a Ge dangling bond (backed by two Ge and one O) with added H near the interface of SiO2 on Ge(001), 0.6 Å into the Ge from interface 1 | DFT (r2SCAN) (remark: one site in one model; this method missed its lab check) | Ge-H bond length (charge state 0): 1.528 Å | harmonic Ge-H stretch wavenumber (charge state 0): 2137 cm-1 | anharmonic Ge-H stretch wavenumber (charge state 0): 2075 cm-1 | harmonic Ge-D stretch wavenumber (charge state 0): 1522 cm-1 | anharmonic Ge-D stretch wavenumber (charge state 0): 1490 cm-1
Ge dangling bond (backed by two Si and one Ge) with added H near the interface of SiO2 on relaxed Si0.5Ge0.5(001), in the Si$_{0.5}$Ge$_{0.5}$, 1.4 Å away from interface 1 | DFT (r2SCAN) (remark: one site in one model; this method missed its lab check) | Ge-H bond length (charge state 0): 1.522 Å | harmonic Ge-H stretch wavenumber (charge state 0): 2159 cm-1 | anharmonic Ge-H stretch wavenumber (charge state 0): 2099 cm-1 | harmonic Ge-D stretch wavenumber (charge state 0): 1538 cm-1 | anharmonic Ge-D stretch wavenumber (charge state 0): 1507 cm-1